We ran r2SCAN on a dilute O impurity in CsSiC3 [P-3m1] and found that its heat of solution of O on C's site is 2.42 eV, its heat of solution of O on C's site at saturation is 7.22 eV and its change of volume by one atom of O on C's site is -6.3 Å³.
When a dilute O impurity in Sc6Hf15C19 [P-3] is calculated with r2SCAN, the heat of solution of O on C's site is -8.20 eV, the heat of solution of O on C's site at saturation is -1.35 eV and the change of volume by one atom of O on C's site is -5.6 Å³.
We ran r2SCAN on a dilute O impurity in Lu4Hf2C5 [C2/m] and found that its heat of solution of O on C's site is -6.45 eV, its heat of solution of O on C's site at saturation is 0.15 eV and its change of volume by one atom of O on C's site is -4.6 Å³.
We ran r2SCAN on a dilute O impurity in Re3C2 [P63/mmc] and found that its heat of solution of O on C's site is 0.40 eV, its heat of solution of O on C's site at saturation is 2.80 eV and its change of volume by one atom of O on C's site is 2.5 Å³.
When a dilute O impurity in Mg3Ti13C8 [Pm-3m] is calculated with r2SCAN, the heat of solution of O on C's site is -7.99 eV, the heat of solution of O on C's site at saturation is -1.78 eV and the change of volume by one atom of O on C's site is -0.7 Å³.
When a dilute O impurity in BaSiC3 [P63/mmc] is calculated with r2SCAN, the heat of solution of O on C's site is 2.34 eV, the heat of solution of O on C's site at saturation is 7.65 eV and the change of volume by one atom of O on C's site is -0.7 Å³.
We ran PBEsol on a dilute O solute in Sc2MgC [P3m1] and found that its heat of solution of O on C's site is -7.64 eV, its heat of solution of O on C's site at saturation is -1.08 eV and its change of volume by one atom of O on C's site is -9.7 Å³.
When a dilute O solute in Y2C [P-3m1] is calculated with r2SCAN, the heat of solution of O on C's site is -6.52 eV, the heat of solution of O on C's site at saturation is 0.11 eV and the change of volume by one atom of O on C's site is -8.0 Å³.
We ran LDA on a dilute O impurity in Sc3HfC2 [P-3m1] and found that its heat of solution of O on C's site is -8.60 eV, its heat of solution of O on C's site at saturation is -1.33 eV and its change of volume by one atom of O on C's site is -4.4 Å³.
We ran r2SCAN on a dilute O solute in Lu3Ti13C8 [R-3m] and found that its heat of solution of O on C's site is -8.09 eV, its heat of solution of O on C's site at saturation is -1.65 eV and its change of volume by one atom of O on C's site is -4.4 Å³.
When a dilute O solute in Nb5MoC6 [Pmma] is calculated with r2SCAN, the heat of solution of O on C's site is -2.95 eV, the heat of solution of O on C's site at saturation is 0.59 eV and the change of volume by one atom of O on C's site is 0.7 Å³.
We ran r2SCAN+rVV10 on a dilute O solute in Sc3TaC3 [C2/m] and found that its heat of solution of O on C's site is -7.07 eV, its heat of solution of O on C's site at saturation is -0.06 eV and its change of volume by one atom of O on C's site is -6.0 Å³.
When a dilute O impurity in Ta2MoC3 [Immm] is calculated with r2SCAN, the heat of solution of O on C's site is -3.50 eV, the heat of solution of O on C's site at saturation is 0.36 eV and the change of volume by one atom of O on C's site is 2.7 Å³.
When a dilute O impurity in Hf3C2 [Fddd] is calculated with r2SCAN, the heat of solution of O on C's site is -5.61 eV, the heat of solution of O on C's site at saturation is 0.15 eV and the change of volume by one atom of O on C's site is -3.0 Å³.
We ran r2SCAN on a dilute O impurity in HfWC2 [P63/mmc] and found that its heat of solution of O on C's site is -1.61 eV, its heat of solution of O on C's site at saturation is 3.18 eV and its change of volume by one atom of O on C's site is 0.8 Å³.
We ran r2SCAN on a dilute O impurity in YScC [R3] and found that its heat of solution of O on C's site is -7.17 eV, its heat of solution of O on C's site at saturation is -0.32 eV and its change of volume by one atom of O on C's site is -10.1 Å³.